DFT results

harmonic transition-state theory on RPBE//rev-vdW-DF2 gives *Rh(PF3) → *Rh + *PF3 on Rh(211) (remark: no saddle, as the path falls straight to the products) a log₁₀ of the forward rate constant k_f (s⁻¹) at 200 °C of 10.9, a log₁₀ of the forward rate constant k_f (s⁻¹) at 300 °C of 11.1, a log₁₀ of the forward rate constant k_f (s⁻¹) at 400 °C of 11.3 and a log10(k_rev/s⁻¹) at 300 °C, per site at unit coverages of 10.3.
HSE06 ΔSCF on r2SCAN geometries predicts that an O atom (neighbours In at 2.05 Å (which has 5 O), In at 2.09 Å (6 O), In at 2.29 Å (4 O); 2.26 Å from the defect) at an O vacancy holding one H (charge -1; as H on metal; the missing O was bonded to 3 In and 1 Zn; nearest metals Ga at 1.6 Å, In at 1.7 Å, In at 2.4 Å, Zn at 3.0 Å and In at 3.6 Å) in non-crystalline In–Ga–Zn oxide with [In]:[Ga]:[Zn] = 2:1:1 (remark: not checked against measurements; a learned potential made the glass; metals trap two of the electrons, and in HSE06 such forms are almost never as stable as charge +1; without the cell's charged background, about 0.2 eV higher per unit of positive charge) has a core-electron binding energy shift ΔCEBE of O 1s from the O mean in the defect-free film of -1.02 eV.
r2SCAN gives a pair made of a substitutional carbon impurity at the oxygen site and a substitutional fluorine impurity at the oxygen site (C(O)–F(O)) in HZO in Pc (polar orthorhombic phase, Hf and Zr in alternate (001) planes, charge -3, on the O site with 2 Hf at 2.12 to 2.24 Å and 2 Zr at 2.15 to 2.26 Å and the O site with 2 Hf at 2.04 to 2.13 Å and 1 Zr at 2.17 Å) (remark: such values missed their lab check, which had only other elements; the frozen core may make Hf's shifts 10 to 20% too large) an initial-state Hf 4f core-level binding energy shift relative to the pristine crystal for an atom 1.5 Å from the defect center of -0.84 eV, an initial-state Hf 4f core-level binding energy shift relative to the pristine crystal for an atom 2.4 Å from the defect center of -0.94 eV, an initial-state Hf 4f core-level binding energy shift relative to the pristine crystal for an atom 3.0 Å from the defect center of -0.02 eV and an initial-state Hf 4f core-level binding energy shift relative to the pristine crystal for an atom 5.1 Å from the defect center of -0.95 eV.
ωB97M-V/SMD//B3LYP-D4 predicts that the intermediate in the aqueous cleavage of the Si-N bond of Si(OH)3-NHSi(OH)3 (a cluster model of silicon nitride) by water (helped by H3PO4) (3 further explicit waters, etchant at 1 mol/L, associative path; at this point: adduct) has a Si-N Wiberg bond order (bond to the leaving group) of 0.42, a q_IAO(central Si) of 1.86 e and an IAO-derived partial atomic charge on the N being displaced of -0.97 e.